An O atom (neighbours Ga at 1.82 Å (which has 4 O), Zn at 1.92 Å (4 O), Zn at 1.98 Å (3 O); 2.96 Å from the defect) at interstitial H (charge -1; as H on metal; nearest metals Zn at 1.6 Å, Zn at 1.7 Å, Ga at 2.7 Å, Zn at 3.1 Å and In at 3.1 Å) in a-InGaZnO4 (low density, 5.24 g/cc) was studied in r²SCAN ΔSCF (remark: not checked against measurements; a learned potential made the glass; usually not the lowest form at this charge; without the cell's charged background, about 0.2 eV higher per unit of positive charge), where its O 1s core-level binding energy shift relative to the O average in the defect-free film equals -0.27 eV.
N on O's site in Cu2O (Pn-3m) (charge -1, atom: O with 4 Cu at 1.83 to 1.87 Å, 3.7 Å from the defect) was studied in PBEsol ΔSCF on r²SCAN geometries (remark: such values missed their lab check), where its ΔBE(O 1s) vs. defect-free bulk equals -0.56 eV.
Within PBEsol ΔSCF on r²SCAN geometries, a vacancy of Hf in HfSiO4 (I41/amd) (charge 0, atom: O with 1 O at 1.49 Å, 1 Si at 1.71 Å and 1 Hf at 2.35 Å, 2.3 Å from the defect) (remark: such values missed their lab check; less sure, as charge may have moved towards the hole) is found to have a ΔBE(O 1s) vs. defect-free bulk of 2.13 eV.
Within HSE06 ΔSCF, an O atom (bonded to 4 Hf at 2.08 to 2.42 Å; 4.8 Å into the amorphous HfO2 from the SiO2/HfO2 interface nearest the channel's upper face) in a stack of Al-doped HfO2/SiO2 on Si(001) (remark: atoms' shifts narrowly missed their lab check; one small model of the interface; includes this model's interface dipole) is found to have an O 1s core-level shift relative to the mean binding energy inside the amorphous SiO2 on the channel's top face of -0.77 eV.
Within PBEsol ΔSCF on r²SCAN+rVV10 geometries, an O atom (bonded to C, and to Hf of the surface) of intact adsorbed acetic acid on pristine (001) facet of m-HfO2 (coverage 0.95 per nm²) (remark: not checked against measurements; the surface is metastable, as it has a lower form; at best metastable, as a reacted form is lower; a bond of the surface opens) is found to have an O 1s BE shift (reference: O attached to C in AcOH vapor) of -0.91 eV.
An O atom (bonded to 3 Si at 1.75 to 1.82 Å; 4.5 Å from the defect's centre; 5.1 Å into the amorphous SiO2 from the interface) at an O vacancy (charge +2; 3.3 Å into the amorphous SiO2 from the interface) in a stack of orthorhombic Hf0.5Zr0.5O2(100)/amorphous SiO2 stack was studied in r²SCAN ΔSCF on HSE06 geometries (remark: atoms' shifts narrowly missed their lab check; one small model of the interface; the alloy is an ordered stand-in), where its EB(O 1s, with defect) − EB(O 1s, same atom without defect) equals 2.95 eV.
Within PBEsol ΔSCF on r²SCAN geometries, a vacancy of Y in cubic Y2O3 (Ia-3) (charge -3, on the Y site with 6 O at 2.28 Å, atom: O with 3 Y at 2.13 to 2.24 Å, 2.6 Å from the defect) (remark: such values missed their lab check) is found to have a ΔBE(O 1s) vs. defect-free bulk of -1.43 eV.
Within HSE06 ΔSCF on r²SCAN geometries, an O atom (neighbours Zn at 1.97 Å (which has 5 O), Zn at 2.00 Å (4 O), In at 2.13 Å (5 O), In at 2.16 Å (6 O); 2.56 Å from the defect) at interstitial H (charge -1; as H on metal; nearest metals In at 2.0 Å, In at 2.1 Å, Zn at 2.4 Å, Zn at 2.6 Å and Zn at 2.7 Å) in amorphous In-Zn oxide (In:Zn = 1:3) (remark: not checked against measurements; a learned potential made the glass; usually not the lowest form at this charge; without the cell's charged background, about 0.2 eV higher per unit of positive charge) is found to have an O 1s core-level binding energy shift relative to the O average in the defect-free film of -0.04 eV.